First-principles data

compound & case & functional & remark & polarisation switching barrier [meV per 4-atom cell] \\
\hline
SnS-type SnTe monolayer & biaxial strain: +4%, polarization reversal: uniform, lattice: fixed & DFT-r2SCAN & not checked against measurements & 72.31 \\
monolayer SnS in the SnS-type structure & at +4% strain along the zigzag axis with the other axis held, uniform polarization reversal at fixed lattice & HSE06 on r²SCAN+rVV10 geometries & not checked against measurements; not at this method's own saddle & 79.01 \\
SnS-type GeSe monolayer & biaxial strain: +1%, polarization reversal: uniform, lattice: fixed & DFT (LDA) & not checked against measurements & 25.80 \\
SnS-type GeS monolayer & uniform polarization reversal at fixed lattice & HSE06 on r²SCAN+rVV10 geometries & not checked against measurements; not at this method's own saddle & 570.26 \\
SnS-type SnSe monolayer & biaxial strain: +1%, polarization reversal: uniform, lattice: fixed & DFT-PBEsol & not checked against measurements & 0.32 \\